First-principles data

At the SevenNet-0 (machine-learned potential) level, RbNaNiF4 in I4mm, no. 107 shows a lowest optical phonon at the zone centre (negative if imaginary) of -46.74 cm⁻¹.